DFT results

Formula & Symmetry & System & measured & Theory & Remark & Result \\
\hline
MgHgZnS$_3$ (magnesium mercury zinc sulfide) & Imm2, no. 44 & (010) slab, 4.0 Å thick & - & DFT (r2SCAN) & - & calculated E$_g$ (direct) 2.319 eV \\
Ba$_2$Sc$_2$O$_5$ (barium scandium oxide) & Cm, no. 8 & fluorine incorporated on the oxygen sublattice (F$_{\mathrm{O}}$) (4-fold site), 1/20 substitution & - & hybrid DFT (HSE06) & doubtful: the cell, or its vacuum, may be too small for this result & calculated maximum bandgap in the neighbourhood of the Fermi energy 2.331 eV; calculated E$_{LUMO}$ − E$_{HOMO}$ 1.286 eV \\
Ni$_7$AgAu$_4$In$_4$ intermetallic & P$\bar{4}$3m, no. 215 & - & - & DFT (r2SCAN) & - & reflectivity at 589 nm 48.06 %; absorption index k at 589 nm 2.621; absorption index k at 193 nm 1.927 \\
graphite (carbon) & P6$_3$/mmc, no. 194 & - & a = 2.461, c = 6.708 Å (graphite) & r²SCAN+rVV10 & - & unit-cell parameter a 2.456 Å \\
BaCu2O4 & I41/a & Cl substituting for O, 1 in 16 & - & hybrid DFT (HSE06) & doubtful: it includes the strain energy of another functional's geometry & substitution energy 0.59 eV \\
Mg4ZrZn5 & P4/mmm & (110) surface, 9.1 Å film & - & WC & doubtful: it includes the strain energy of another functional's geometry & surface energy γ 1.10 J m-2 \\
RuIrCuAl intermetallic & P4mm, no. 99 & (110) slab, 8.1 Å thick & - & HISS+SOC & - & electronic DOS in a window of about ±0.2 eV centered on the Fermi energy 0.424 states/eV per atom \\
Sr$_2$CoTcO$_6$ (strontium cobalt technetium oxide) & I4/m, no. 87 & - & - & DFT (PBEsol) & not the ground state & lowest optical-branch frequency at the BZ center (negative for an imaginary mode) 17.45 1/cm \\